β-Si3N4 [P63/m], Mg on Si's site next to Si on N's site, charge -2, spin 1/2, on the N site with 3 Si at a mean 1.74 Å, about Cs symmetry, nucleus: Si with 4 N at 1.69 to 1.74 Å, 4.14 Å from the atom with the most spin, mean of 2 alike
functional: HSE06 hybrid DFT
spin density integrated over the atom's Voronoi cell: 0.009 electrons
s-orbital spin population in the atom's PAW sphere: 0.002 electrons
atomic p spin population ρp (PAW sphere): 0.004 electrons
Nd↑ − Nd↓ in the atom's PAW sphere: 0.002 electrons

diamond cubic Si [Fd-3m], Au-Mn pair (Au_Si–Mnᵢ), charge +1, spin 3/2, about C3v symmetry, nucleus: Au with 4 Si at 2.34 to 2.50 Å and 1 Mn at 2.57 Å, part of the defect, 2.57 Å from the atom with the most spin
functional: DD-PBE0 on HSE06 geometries
remark: may be spin-contaminated; sensitive to the k-mesh
spin density integrated over the atom's Voronoi cell: -0.193 electrons

HfO2 [Pca21], In on Hf's site, charge +1, spin 1, about C1 symmetry, nucleus: Hf with 7 O at 2.04 to 2.21 Å, 2.18 Å from the atom with the most spin
functional: DD-PBE0 on HSE06 geometries
remark: a lower, rearranged state exists; the electron may be partly the host's own
spin density integrated over the atom's Voronoi cell: -0.016 electrons

monoclinic ZrO₂, Os on the Zr site (OsZr), charge -1, spin 1/2, about C1 symmetry, nucleus: Zr with 7 O at 2.06 to 2.26 Å, 3.19 Å from the atom with the most spin
functional: PBEsol on HSE06 geometries
spin density integrated over the atom's Voronoi cell: 0.001 electrons

zincblende SiGe, Mn on the Si site (MnSi), an ordered alloy, charge -2, spin 5/2, about Td symmetry, nucleus: Mn with 4 Ge at 2.46 Å, part of the defect and with the most spin
functional: r2SCAN on HSE06 geometries
remark: a mean over unlike nuclei or directions
spin density integrated over the atom's Voronoi cell: 4.469 electrons

α-quartz SiO2 [P3221], interstitial Ir, charge +2, spin 1/2, about C1 symmetry, nucleus: Ir with 5 O at 2.01 to 2.47 Å, part of the defect and with the most spin
functional: r2SCAN on HSE06 geometries
spin density integrated over the atom's Voronoi cell: 0.836 electrons

A-La₂O₃, Y-O pair (Y_La–Oᵢ), charge -1, spin 1/2, about Cs symmetry, nucleus: La with 7 O at 2.35 to 2.73 Å, 3.93 Å from the atom with the most spin
functional: HSE06 hybrid DFT
remark: this charge is never the stable one
spin density integrated over the atom's Voronoi cell: 0.008 electrons
s-orbital spin population in the atom's PAW sphere: 0.001 electrons
atomic p spin population ρp (PAW sphere): 0.004 electrons
Nd↑ − Nd↓ in the atom's PAW sphere: 0.002 electrons
f-electron spin density integrated over the atomic PAW sphere: 0.001 electrons

ZrHfO₄ [Pc], F-Ti pair (FO–TiHf), polar orthorhombic phase, Hf and Zr in alternate (001) planes, charge -1, spin 1, on the O site with 2 Hf and 1 Zr at a mean 2.11 Å, about C1 symmetry, nucleus: Ti with 6 O at 2.16 to 2.40 Å and 1 F at 2.19 Å, part of the defect and with the most spin
functional: PBEsol on HSE06 geometries
spin density integrated over the atom's Voronoi cell: 1.418 electrons

diamond-cubic Ge [Fd-3m], P on Ge's site next to a vacancy of Ge, at the measured lattice, charge 0, spin 1/2, about Cs symmetry, nucleus: Ge with 4 Ge at 2.44 to 2.47 Å, 4.18 Å from the atom with the most spin, mean of 2 alike
functional: PBEsol on HSE06 geometries
remark: probably depends on the cell's size; sensitive to the k-mesh
spin density integrated over the atom's Voronoi cell: 0.032 electrons

wurtzite AlN, Hf-Si pair (HfAl–SiAl), charge +1, spin 1/2, about C1 symmetry, nucleus: Si with 4 N at 1.73 to 1.78 Å, part of the defect, 3.25 Å from the atom with the most spin
functional: DD-PBE0 on HSE06 geometries
remark: sensitive to the k-mesh
spin density integrated over the atom's Voronoi cell: 0.018 electrons

4H-SiC [P63mc], P on Si's site next to interstitial F, 4H polytype, charge +1, spin 1/2, on the quasi-cubic site of Si, about C1 symmetry, nucleus: C with 1 P at 1.80 Å and 3 Si at 1.89 to 1.93 Å, 2.65 Å from the atom with the most spin
functional: r2SCAN on HSE06 geometries
remark: this charge is never the stable one
spin density integrated over the atom's Voronoi cell: 0.024 electrons

zincblende GaP, Hg on the Ga site (HgGa), charge 0, spin 1/2, about Cs symmetry, nucleus: Ga with 4 P at 2.33 to 2.37 Å, 2.33 Å from the atom with the most spin
functional: PBEsol on HSE06 geometries
remark: probably depends on the cell's size; sensitive to the k-mesh
spin density integrated over the atom's Voronoi cell: 0.002 electrons

HfSiO₄ [I4₁/amd], Co on the Hf site (CoHf), charge -2, spin 3/2, about Cs symmetry, nucleus: Hf with 8 O at 2.04 to 2.33 Å, 3.5 Å from the atom with the most spin
functional: DD-PBE0 on HSE06 geometries
spin density integrated over the atom's Voronoi cell: 0.001 electrons

rutile (TiO₂), Mo on the Ti site (MoTi), charge +1, spin 1/2, about Cs symmetry, nucleus: Mo with 6 O at 1.79 to 2.09 Å, part of the defect and with the most spin
functional: DD-PBE0 on HSE06 geometries
remark: its structure isn't quite that of the measured centre
spin density integrated over the atom's Voronoi cell: 0.749 electrons

C [Fd-3m], Sn on C's site next to a vacancy of C, charge 0, spin 1, about D3d symmetry, nucleus: Sn with 6 C at 2.09 Å, part of the defect, 2.09 Å from the atom with the most spin
functional: r2SCAN on HSE06 geometries
spin density integrated over the atom's Voronoi cell: 0.003 electrons

cubic Y₂O₃, Hf on the Y site (HfY), charge 0, spin 1/2, on the Y site with 6 O at a mean 2.28 Å, about C1 symmetry, nucleus: Hf with 6 O at 2.06 to 2.14 Å, part of the defect, 3.5 Å from the atom with the most spin
functional: PBEsol on HSE06 geometries
spin density integrated over the atom's Voronoi cell: 0.006 electrons

ZB InP, N-P pair (NP–PIn), charge +1, spin 1/2, about C3v symmetry, nucleus: In with 4 P at 2.54 to 2.61 Å, 7.05 Å from the atom with the most spin, mean of 3 alike
functional: DD-PBE0 on HSE06 geometries
remark: this charge is never the stable one
spin density integrated over the atom's Voronoi cell: 0.004 electrons

zincblende GaAs, Ga-S pair (GaAs–SAs), charge 0, spin 1/2, about C1 symmetry, nucleus: Ga with 1 Ga at 2.43 Å and 3 As at 2.46 to 2.51 Å, 2.43 Å from the atom with the most spin
functional: PBEsol on HSE06 geometries
remark: sensitive to the k-mesh
spin density integrated over the atom's Voronoi cell: 0.055 electrons

ZnGaInO₄ [P2/m], W-vacancy pair (WIn–VGa), Ga and Zn ordered in rows, charge -1, spin 1/2, on the In site with 6 O at a mean 2.19 Å, about C1 symmetry, nucleus: Ga with 5 O at 1.79 to 2.14 Å, 3.62 Å from the atom with the most spin
functional: PBEsol on HSE06 geometries
remark: sensitive to the k-mesh
spin density integrated over the atom's Voronoi cell: 0.003 electrons